formula	case	method	distance from Mo to O (the 2 nearest O) [Å]	stretching force constant between Mo and O (the 2 nearest O) [eV/Å²]	distance from Mo to O (the 3rd to 4th nearest O) [Å]	stretching force constant between Mo and O (the 3rd to 4th nearest O) [eV/Å²]	distance from Mo to O (the 5th to 6th nearest O) [Å]	stretching force constant between Mo and O (the 5th to 6th nearest O) [eV/Å²]
bixbyite In2O3	Mo_In, C2-symmetric In site, charge +2, 1 unpaired electron	r²SCAN	1.89	11.0	1.94	10.9	2.19	1.4